DFT results

With vdW-DF-cx, we obtain for CdHgZn2S4 (cadmium mercury zinc sulfide) (P-42m, tetragonal) a hole mass (harmonic mean over directions) of 0.266 m_e.
Calculations on Sc6InN7 (scandium indium nitride) (R-3, rhombohedral) with PBEsol yield a hole mass (harmonic mean over directions) of 0.441 m_e, a shear modulus (Hill average) of 148.4 GPa, a Young's modulus (Hill average) of 359.5 GPa, an elastic constant C11 of 412.1 GPa and an elastic constant C12 of 109.9 GPa.
Calculations on ZrSnPtS6 (zirconium tin platinum sulfide) (P3m1, trigonal) with optB88-vdW yield a hole mass (harmonic mean over directions) of 1.243 m_e.
Calculations on CaPdBi2O6 (calcium palladium bismuth oxide) (R3, rhombohedral) with BEEF-vdW yield a hole mass (harmonic mean over directions) of 2.187 m_e.
Calculations on NaZrAsO5 (C2/c, monoclinic) with AM05 (remark: doubtful) yield a hole mass (harmonic mean over directions) of 0.811 m_e.
Calculations on Sc4InN5 (scandium indium nitride) (I4/m, tetragonal) with r2SCAN yield a hole mass (harmonic mean over directions) of 0.452 m_e, a shear modulus (Hill average) of 145.3 GPa, a Young's modulus (Hill average) of 352.9 GPa, an elastic constant C11 of 381.6 GPa and an elastic constant C12 of 111.8 GPa.
Calculations on Cs2KRbS2 (cesium potassium rubidium sulfide) (P-4m2, tetragonal) with PBEsol yield a hole mass (harmonic mean over directions) of 2.097 m_e, a shear modulus (Hill average) of 6.06 GPa, a Young's modulus (Hill average) of 16.22 GPa, an elastic constant C11 of 24.59 GPa and an elastic constant C12 of 15.49 GPa.
With PBEsol, we obtain for Na2TlInF6 (sodium thallium indium fluoride) (R3, rhombohedral) (remark: doubtful) a hole mass (harmonic mean over directions) of 3.131 m_e.
Calculations on LiScPb2O6 (R3) with BLYP (remark: doubtful) yield a hole mass (harmonic mean over directions) of 2.541 m_e.
Calculations on RbKNaTaSe4 (I-4, tetragonal) with r2SCAN+D3(BJ)-ATM yield a hole mass (harmonic mean over directions) of 1.428 m_e and a highest zone-centre vibration of the computed cell of 275.7 cm⁻¹.
Calculations on Mg2GeO4 (magnesium orthogermanate) (Fddd, orthorhombic) with MGGAC yield a hole mass (harmonic mean over directions) of 1.518 m_e.
With PBEsol, we obtain for K2AsF5 (I4mm) (remark: doubtful) a hole mass (harmonic mean over directions) of 5.547 m_e.
With r2SCAN+rVV10, we obtain for Cs3LaSc2S6 (cesium lanthanum scandium sulfide) (Cm, monoclinic) (remark: doubtful) a hole mass (harmonic mean over directions) of 0.780 m_e.
With TASK, we obtain for NaLiGa2Se4 (I-4) a hole mass (harmonic mean over directions) of 0.688 m_e.
With MS-PBEl, we obtain for NbPtGa intermetallic (F-43m, cubic) (remark: doubtful) a hole mass (harmonic mean over directions) of 0.215 m_e.
Calculations on RbCdIrBr4Cl2 (C2, monoclinic) with TM yield a hole mass (harmonic mean over directions) of 2.282 m_e and an energy of mixing from RbCdIrCl6 and RbCdIrBr6 in the P312 structure of -2.338 meV/atom.